Q: What does LAK give for AuPt5 in Cmmm, orthorhombic?
A: The DOS near EF (about ±0.2 eV) is 1.280 states/eV per atom.

Q: What does GGA-PBEsol give for Mn7Pd3 in C2/m, monoclinic (remark: doubtful)?
A: The crystallographic density Dx is 9.128 g/cm^3, the mean nearest-neighbor separation is 2.554 angstrom, the a is 13.47 angstrom, the unit-cell parameter b is 3.707 angstrom, the lattice parameter c is 5.250 angstrom and the angle between the a and c axes of the conventional cell is 102.4 °.

Q: What does SevenNet-l3i5 (machine-learned potential) give for Al5GaP6 in P31m, trigonal (+1% uniaxial strain along [11-20])?
A: The E(ε) − E(0) is 0.735 meV per atom and the uniaxial tensile stress (negative in compression) is 1.133 GPa.

Q: What does r2SCAN meta-GGA give for Ag8Si in I4/mmm, tetragonal?
A: The average volume per atom is 17.0 A^3/atom.

Q: What does GGA-PBEsol give for PdSrP in P6_3/mmc, hexagonal?
A: The elastic stiffness coefficient c33 is 106.2 GPa, the elastic stiffness coefficient c44 is 33.49 GPa, the isotropic Poisson ratio (VRH) is 0.308, the longitudinal wave velocity of the polycrystalline aggregate is 4.771 km s⁻¹, the transverse wave speed cT in a polycrystalline solid is 2.515 km s⁻¹ and the Debye temperature from elastic wave velocities is 301.3 K.

Task: estimate the EAM (force field) result for Al2Au5 in I4/mmm, tetragonal (at 2.5 GPa).
Answer: average volume per atom 17.0 A^3/atom

Q: What does r2SCAN meta-GGA give for SnGe3S4 in Pmmm, orthorhombic?
A: The reflectivity at 589 nm is 58.54 %, the refractive index at 589 nm is 5.184, the imaginary part of the refractive index at 589 nm is 3.430, the refractive index at 193 nm is 0.897 and the imaginary part of the refractive index at 193 nm is 1.785.

Task: estimate the BEEF-vdW result for Al2ZnW in I-4m2, tetragonal.
Answer: E_f -0.07 eV/atom

Task: estimate the r2SCAN meta-GGA result for C13H11Br2N2Sb in Cm (at 2 GPa).
Answer: calculated Eg 2.14 eV

Task: estimate the DD-RSH-CAM result for MgTlSbBr6 in P312, trigonal (at 2 GPa).
Answer: calculated minimum vertical band gap 3.985 eV

Task: estimate the HSE06 hybrid DFT result for SnCdPb2Te4 in Cccm, orthorhombic (-0.8% uniaxial strain along [100]).
Answer: DOS near EF (about ±0.4 eV) 0.039 states/eV per atom

Q: What does DFT-LDA give for Pd4Zr3As4 in I-42m, tetragonal?
A: The calculated Eg is 0.60 eV.

Task: estimate the r²SCAN+D3(BJ)-ATM result for C10H10Cl2HgN6O2 in P-1, triclinic (remark: doubtful).
Answer: effective mass of electrons 6.28 m0

Q: What does GGA-PBEsol give for PtLiBa in P4/nmm, tetragonal?
A: The crystallographic density Dx is 8.008 g/cm^3, the mean nearest-neighbor separation is 2.877 angstrom, the lattice parameter c is 7.478 angstrom and the Li-site bond length averaged over the 4 nearest neighbours is 2.728 angstrom.

Q: What does revTPSS give for NiPt2Fe2Mn in P4/mmm, tetragonal (remark: not the ground state; doubtful: it includes the strain energy of another functional's geometry)?
A: The E_f is -0.15 eV/atom.

Task: estimate the GGA-PBEsol result for RaSr2PdO5 in Immm.
Answer: E_f -2.12 eV/atom

Task: estimate the r2SCAN meta-GGA result for Pb3Ca in Pm-3m, cubic (remark: doubtful).
Answer: DOS near EF (about ±0.2 eV) 0.479 states/eV per atom and average Fermi velocity 4.922 10⁵ m/s

Task: estimate the MACE-MPA-0 (machine-learned potential) result for MgCd4O5 in I4/m, tetragonal (remark: without LO-TO splitting).
Answer: highest-frequency Γ mode without LO–TO splitting 405 cm⁻¹

Task: estimate the r2SCAN meta-GGA result for In3Cs3Sb2 in R-3m, rhombohedral.
Answer: average volume per atom 39.1 A^3/atom

Task: estimate the non-SCC DFTB+LJ (tight binding) result for C20H10N2 in P-1, triclinic (at 6 GPa) (remark: doubtful).
Answer: hole eff. mass (directional harmonic avg.) 4.155 m0

Q: What does EAM (force field) give for Al7Mo6 in R-3m, rhombohedral (remark: doubtful: it relaxed to a cell whose proportions differ from the given one's by over 8%)?
A: The average volume per atom is 16.2 A^3/atom.

Q: What does SCAN+rVV10 give for Ga2Al2NSb3 in Cm?
A: The DOS near EF (about ±0.2 eV) is 0.143 states/eV per atom.

Task: estimate the HSE06 hybrid DFT result for Pb5Cu in P4/mmm, tetragonal.
Answer: DOS near EF (about ±0.2 eV) 0.427 states/eV per atom

Task: estimate the GGA-PBEsol result for ZrNi7 in P-6m2.
Answer: average volume per atom 11.5 A^3/atom